DFT results

We ran transition-state theory on ωB97M-V//r2SCAN+rVV10 on the reaction [C2H3O2]* + Mo(MeCp)(CO)2(NO) → [C2H3O2]Mo(MeCp)(CO)(NO)* + CO (Mo(MeCp)(CO)2(NO) = dicarbonyl(methylcyclopentadienyl)(nitrosyl)molybdenum) at a full inhibitor layer of acetic acid (bound by AcOH + OH* → C2H3O2* + H2O; 3.4 per nm²), less one molecule per cell, on amorphous SiO2 with 4.1 OH per nm² (1.45 nm² cell, gas at 10 Pa) (remark: not checked against measurements; from a constrained structure, not a true saddle; one patch of a glass that a learned potential made; the slab has a lower form; with estimated vibrations) and found that its Arrhenius activation energy of the reaction from the adsorbed state (250 °C) is 1.41 eV, its log10 of the rate constant of the reaction from the adsorbed state in s⁻¹ (250 °C) is -1.1, its log10 of the reverse rate constant in s⁻¹ (250 °C) is 11.6 and its log10 of the reaction probability per collision (250 °C) is -11.7.
We ran r2SCAN+rVV10 on the reaction MoO2Cl2 → MoO2Cl* + Cl* at a full inhibitor layer of aniline (bound by aniline → C6H6N* + ½ H2; 3.9 per nm²), less one molecule per cell, on (2×1)-O/Mo(110) with 1/2 ML of O at 3-fold sites (1.82 nm² supercell) (remark: the inhibitors move aside, over an unknown barrier) and found that its Bader charge of the reacting O atom at the transition state is -1.17 e and its Bader charge of the reacting Cl atom at the transition state is -0.58 e.